First-principles data

| compound | symmetry | system | method | remark | result |
|---|---|---|---|---|---|
| fluorinated (110) surface of rutile SnO₂ bearing 9.3 F atoms per nm² | - | reaction Sn(OCH3)3* + F* + Si(CH3)3(OCH3)(g) → Sn(OCH3)4* + SiF(CH3)3(g) at a top Sn atom (originally bonded to 5 O and 1 F), cell area 1.29 nm² | r²SCAN+rVV10 | not checked against measurements; a state may be metastable; sensitive to the slab's thickness | ligand uptake energy (negative = exothermic) -0.33 eV |
| C on Ga's site with added H near the interface of Si3N4 on the polar faces of GaN | - | 3.7 Å from the Si₃N₄/Ga-face GaN(0001) interface (interface 1), on the GaN side | HISS | one site in one model; the passivant doesn't stay bonded at the defect; not checked against measurements | ΔE_rxn for passivation at EF = (EC + EV)/2 of GaN (molecular H₂ reservoir, negative = exothermic) -1.32 eV |
| wurtzite zinc(II) oxide | P6₃mc, hexagonal | Ir_Zn, charge +2, spin 1/2, about Cs symmetry, nucleus: Ir with 5 O at 1.92 to 2.07 Å, part of the defect and with the most spin | r²SCAN on HSE06 geometries | sensitive to the k-mesh | Voronoi spin population of the atom 0.596 electrons |
| wurtzite gallium(III) nitride | P6₃mc, hexagonal | Fᵢ–Be_Ga, charge -1, Cs symmetry, atom: the defect's Be, with 1 F and 3 N as neighbours | DFT (r2SCAN) | - | largest wavenumber from the one-atom partial Hessian (rest of the lattice frozen) 714 cm⁻¹; single-atom vibrational frequency along the axis of intermediate stiffness with all other atoms frozen 542 cm⁻¹; Einstein wavenumber along the softest principal axis (all other atoms fixed) 521 cm⁻¹ |
| bare Ir(111) surface | - | band of the antisymmetric deformation of CH3 bonded to C (mixed with the bend of CH bonded to two C and Pt; one mode per cell) at the reacting site after the step Pt(MeCp)Me3 → Pt(MeCp)Me2* + Me*, simulation cell of 1.0 nm² | DFT (PBEsol) | such values missed their lab check in r2SCAN+rVV10; other bonds also changed, which the equation doesn't show; the product may have lower forms | vibrational frequency in the harmonic approximation 1362 cm⁻¹ |
| oxygen vacancy near the Al₂O₃/GaN(0001) interface | - | 1.1 Å into the amorphous Al2O3 from interface 2, the N face, (000-1), of GaN against Al2O3, total charge +2, reaction: among the atoms of H in the O vacancy + H on a nearby anion, a step that breaks N-H, Al-H, Al-O, Al-H and Al-O and forms N-Al, Al-H, Al-H and O-H | DFT (r2SCAN) | one path at one site in one model; a more direct path may be much lower; only H's modes are counted; not checked against measurements | ΔE_ZPE‡ (forward, H) -0.126 eV; zero-point energy contribution to the forward reaction barrier for deuterium -0.089 eV; ZPVE correction to the reverse reaction barrier with H -0.135 eV; ΔZPE of the reverse barrier with deuterium -0.095 eV; ZPE correction to ΔE_rxn with ordinary hydrogen (protium) 0.009 eV; reaction-energy shift from zero-point motion for ²H 0.006 eV |
| ordered Hf₀.₅Zr₀.₅O₂ | Pc, monoclinic | V_O–V_O, on the O site with 2 Hf + 1 Zr neighbours at a mean 2.11 Å and the O site with 2 Hf + 2 Zr neighbours at a mean 2.19 Å, net spin 0 μB at charge -2 and 1 μB at charge -3 | DD-r²SCAN | one charge is never the lowest (negative U); the carrier changes its orbital on the way; from an extrapolated curve; such barriers missed their lab check, and real ones can be far lower | classical electron capture barrier at charge -2 from the configuration coordinate diagram 0.01 eV |
| c-elemental silicon | - | Sn_Si–Pt_Si, charge -1, spin 1/2, about C1 symmetry, nucleus: Si with 4 Si at 2.36 Å, 5.9 Å from the atom with the most spin, mean of 2 alike | DD-PBE0 on HSE06 geometries | sensitive to the k-mesh; rough, as it's sensitive to the k-mesh; the isotropic part lacks core polarization | A_iso(²⁹Si) -32.2 MHz; ²⁹Si anisotropic hyperfine parameter b (with A∥ = a + 2b) -3.82 MHz |
| amorphous InGaZnO₄ with a surface OH density of 6.9 nm⁻² | - | band of the bend of OH bonded to Ga and In (mixed with the bend of OH bonded to two Zn; the 4th highest in wavenumber of 4 such; 2 modes per cell) at the reacting site before the step O-SiH2(NEt2)* + H2O → O-SiH2(OH)* + HNEt2 (earlier: SiH2(NEt2)2 binds at O-H and loses NEt2 as HNEt2), simulation cell of 1.2 nm² | r²SCAN+rVV10 | not checked against measurements; one small patch, and a learned potential made the glass | surface-normal component of the infrared intensity per cell 25 km/mol |
| wurtzite-phase Al₀.₆₇Sc₀.₃₃N(0001) layer between two platinum (111) contacts held at the same potential | - | 8 cation planes thick, ordered alloy with zigzag chains of the rarer cation, fcc Pt strained to fit the film, abrupt single-domain model, with Hf in place of all the outermost cations at its top interface, polarized toward the top interface | r²SCAN+rVV10 | not checked against measurements | top-interface CBO shift from the stoichiometric-interface value -1.22 eV |
| the aqueous cleavage of the Si-O bond of Si(OH)2F-OSiH3 (a cluster model of SiO2) by H3PO4 | - | 4 further explicit waters, etchant at 1 mol/L, associative path | B3LYP-D4/C-PCM | this method missed its lab check | rise in G at 25 °C evaluated between the same two points as the ωB97M-V barrier 55.7 kJ mol⁻¹ |
| non-crystalline In–Ga–Zn oxide with [In]:[Ga]:[Zn] = 1:1:2 | - | O atom (neighbours Zn at 1.92 Å (which has 4 O), Zn at 1.95 Å (4 O), In at 2.02 Å (5 O)), no defects, quench #5, broadening = 1 eV, energy calibrated to expt. ZnO peak | r²SCAN with half a core hole | such values missed their lab check; a learned potential made the glass | oxygen K-edge photoabsorption onset (defined by σ reaching 0.25 Mb) 530.82 eV; normalized first moment of the O K-edge XAS spectrum over 528–548 eV 538.80 eV; O K-edge XANES peak energy (peak 1 of 4) 532.5 eV; photon energy of O K-edge absorption peak 2 of 4 534.7 eV; O K-edge absorption peak energy (3rd of 4 peaks) 538.2 eV; 4th peak energy in O K-XANES (of 4 peaks) 543.5 eV |
| Y/Cl co-substituted polar orthorhombic ZrO₂, Y at 6.25% of the cation sublattice and Cl at 3.12% of the anion sublattice | - | no applied stress, one SQS realization with cell contents Zr₃₀Y₂O₆₂Cl₂ | r²SCAN+rVV10 | not checked against measurements | a lattice parameter 5.313 Å; unit-cell parameter b 5.113 Å; c-axis lattice constant 5.123 Å |
| H-covered Ge(111) with one adatom bound to each topmost Ge | - | etch step (*Ge)SiCl3 + HCl(g) → *GeH + SiCl4(g) (HCl breaking the last Si-Ge back bond), in-plane cell area of 1.25 nm² | RPBE//r²SCAN+rVV10 | not checked against measurements | adsorption energy ΔE_ads of the unreacted species (more negative = more strongly bound) 0.08 eV; energy of reaction for infinitely separated reactants and products -0.77 eV; reaction energy from separated reactants to adsorbed products -0.63 eV; desorption energy E_des of the volatile product -0.15 eV |
| the reaction N2O* → N2* + O* on Ru(0001) precovered with 1.9 (Cp) per nm² | - | 1.59 nm² cell | optB88-vdW//rev-vdW-DF2 | not checked against measurements | reaction energy relative to isolated adsorbed species, without coadsorbate interactions -2.75 eV |
| cleavage of Si₂H₆* to 2 SiH₃* on Si-terminated tetragonal MoSi₂(112) at 16.9 nm⁻² F precoverage | - | A = 1.24 nm² | RPBE//rev-vdW-DF2 | the layer has a lower arrangement that the search missed; the surface itself rearranges; the layer rearranges into a higher form than its reference, and a lower one may exist; may include a further rebuilding of the surface; only an estimate, as no saddle converged | transition-state energy relative to the gas-phase reactant 4.29 eV |
| V on Si's site near the interface of nitrided SiO2 on the polar faces of 4H-SiC | - | 3.1 Å into 4H-SiC from interface 1, Si face (0001) of 4H-SiC against nitrided SiO₂ | TASK | one site in one model | ε(+1/0) − E_VBM, 4H-SiC 0.73 eV; ε(0/-1) − E_VBM, 4H-SiC 1.56 eV |
| amorphous ternary oxide containing gallium and zinc in a mole ratio of 5 to 1 | - | Ga atom (neighbours O at 1.79, 1.83, 1.89 and 1.89 Å; nearest metal Ga at 3.00 Å; 4.53 Å from the defect) at an O vacancy with one H 2.2 Å away (charge 0; as H on metal; the missing O was bonded to 2 Ga and 1 Zn; the metals nearest to the vacant site are Ga at 1.8 Å, Ga at 2.0 Å, Zn at 2.4 Å, Ga at 3.1 Å and Ga at 3.1 Å) | LAK on r²SCAN geometries | not checked against measurements; a learned potential made the glass; the isotropic part lacks core polarization; this form is never the stable one in HSE06 | ⁶⁹Ga isotropic HFC constant 53.5 MHz; ⁶⁹Ga hyperfine tensor eigenvalue closest to zero 49.6 MHz; principal ⁶⁹Ga HFCC (middle in magnitude) 50.3 MHz; largest-magnitude principal component of the gallium-69 hyperfine interaction 60.7 MHz |
| wurtzite aluminium nitride | P6₃mc, hexagonal | V_N–Hf_Al, total magnetic moment 0 μB for q = +2 and 1 μB for q = +1 | DD-r²SCAN | the pair isn't bound at some charges; such barriers missed their lab check, and real ones can be far lower | Marcus barrier for electron capture in charge state +2 2.21 eV; classical h⁺ capture barrier (CCD curve crossing, q_initial = +1) 2.46 eV; activation barrier for capture of a hole at charge +1, Marcus model 2.11 eV |
| monoclinic hafnium dioxide | - | V_O–Ca_Hf, ground-state structure at each charge state q | DD-r²SCAN | its two charges lie on unlike sites or axes; not checked against measurements | ε(0/−) − Ev 4.72 eV; rate of change with pressure of ET − EV for the (0/-1) level 7 meV/GPa; pressure coefficient of the energy separation from the (0/-1) level up to the CBM 1 meV/GPa |
| molybdenum monophosphide (MoP) | P-6m2, hexagonal | suspended (11-20)-oriented film, 1.13 nm in thickness,, 7 atomic layers thick, top surface covered by an ordered chlorine overlayer at 5.6 atoms nm⁻² | PBEsol + non-self-consistent spin-orbit coupling on rescaled r²SCAN geometries | functionals differ widely on its moments; run without spin, though it may be magnetic | electronic density of states D(EF) per atom of the conducting material 0.840 states/(eV atom) |
| a-ZrO₂ between two TiN(001) contacts (5.2 extra O/nm²) | - | N on O's site (2.0 Å into the amorphous ZrO2 from the electrode's outer plane; nearest its centre are N at 0.0 Å, Ti at 1.8 Å and Zr at 2.1 Å) in a stack | PBEsol on r²SCAN geometries | atoms' shifts narrowly missed their lab check; one small model of the interface | defect-induced Ti 2p core-level binding energy shift (initial-state approximation, mean of 2 atoms at 3.5 Å from the defect centre) -0.02 eV; defect-induced initial-state ΔEB(O 1s) for one atom at a distance of 3.5 Å from the defect center -0.10 eV |
| zinc-blende gallium(III) arsenide | F-43m, cubic | Hᵢ–Cu_Ga, charge -1, C3v symmetry, atom: the defect's H, with 1 As and 1 Cu as neighbours | DFT (r2SCAN) | - | largest eigenvalue of the on-site force-constant matrix (all other atoms held fixed) 14.8 eV/Å²; on-site force constant along the intermediate principal axis (all other atoms fixed) 0.55 eV/Å²; on-site force constant along the softest direction (all other atoms fixed) 0.55 eV/Å²; harmonic zero-point energy difference (H minus D) 50 meV |
| Si2CN4 | Aea2 | Rh on Si's site | DD-RSH-CAM | - | E_ZPL (electron capture, initial charge 0) 4.78 eV; relaxation energy for electron capture in charge state 0 0.87 eV; average phonon energy ⟨ħω⟩ for electron trapping at a defect of charge 0 115 meV; classical barrier for electron capture by multiphonon emission at a center of charge 0 4.37 eV; emission peak energy for radiative electron capture in charge state 0 3.90 eV; photoluminescence linewidth at 300 K for recombination of a conduction-band electron with the defect in charge state 0 0.76 eV |